First-principles data

Task: estimate the DFT-r2SCAN result for B₁₃C₂ (R3̄m, #166).
Answer: states at the Fermi level 0.22 per eV per atom

Q: What does DFT-r2SCAN give for Au₃Pd₄Mg₂ (C2/m, #12)?
A: The mean interband ε2 from 800 to 2500 nm is 32.

Task: estimate the DFT-r2SCAN result for AgY₅ (C2/m, #12).
Answer: magnetisation 0.079 T and spin polarisation at Fermi level 22 %

Q: What does r2SCAN+rVV10 shifted to the HSE06 gap give for C₆H₁₃Cl₂NO₅ (P2₁, #4)?
A: The refractive index at long wavelengths is 1.61, the electronic permittivity is 2.59, the refractive index at 589 nm is 1.62, the birefringence at long wavelengths is 0.052, the birefringence at 589 nm is 0.056 and the Abbe number is 62.

Q: What does DFT-r2SCAN give for Y2Pt4CuAs3 (P-4m2)?
A: The calculated band gap is 0.00 eV.

Q: What does DFT-r2SCAN give for Ga₂Au₂SeS₃ (C2, #5)?
A: The energy of formation is -0.44 eV per atom.

Task: estimate the DFT-r2SCAN result for RhMnEuGe₂ (I4̄m2, #119).
Answer: electrons per atom (filled shells, Rh 4d) 8.4, band centre from the Fermi level (filled shells, Rh 4d) -2.63 eV, electrons per atom (filled shells, Ge 4s) 1.3, band centre from the Fermi level (filled shells, Ge 4s) -9.06 eV, electrons per atom (filled shells, Ge 4p) 2.9 and band centre from the Fermi level (filled shells, Ge 4p) -3.07 eV

Task: estimate the DFT-r2SCAN result for Al₆PtLa₂Ge₄ (R3̄m, #166).
Answer: permittivity at 633 nm (ε1) 6.1 and permittivity at 633 nm (ε2) 23

Q: What does DFT-r2SCAN give for Au₂Mg₁₀Ba (Fmmm, #69)?
A: The resistivity times mean free path along worst axis is 22.5 ×10⁻¹⁶ Ω m².

Q: What does DFT-HSE06 give for PtBi2S (R-3m)?
A: The calculated band gap is 0.00 eV.

Task: estimate the DFT-r2SCAN result for IrCaGe₂ (Cmcm, #63).
Answer: interband ε2 (0.5 eV) 44, interband ε2 (0.75 eV) 28, interband ε2 (1 eV) 27, interband ε2 (1.25 eV) 24, interband ε2 (1.5 eV) 17 and interband ε2 (2 eV) 11

Q: What does DFT-HSE06 give for Ba3Cu2PuO9 (C2/m)?
A: The calculated band gap is 1.91 eV.

Q: What does DFT-HSE06 give for Rb2VS3 (C2/m)?
A: The calculated least direct gap is 2.17 eV and the calculated band gap with spin-orbit coupling is 2.02 eV.

Q: What does DFT-r2SCAN give for IrRb₂Br₂F₄ (I4/mmm, #139)?
A: The other spins edge below the valence band top is 0.20 eV and the other spins edge above the conduction band bottom is 1.29 eV.

Q: What does r2SCAN+rVV10 give for V₅IrTe₁₂ (Cm, #8)?
A: The volume is 26.1 Å³ per atom.

Q: What does DFT-r2SCAN give for Pt₆IrRh₅ (Immm, #71)?
A: The energy of formation is 0.00 eV per atom.